Computed values

optB88-vdW on rev-vdW-DF2 geometries predicts that an ordered monolayer of the thiol C11H24S (R-SH → RS* + ½ H2, R = undecyl) on bare (111)-oriented nickel surface (areal density 4.81 nm⁻², 1-molecule supercell) (remark: not checked against measurements; uncertain by about 0.2 μB) has a spin moment of the ferromagnetic slab after coating minus that before of -0.4 μB per molecule.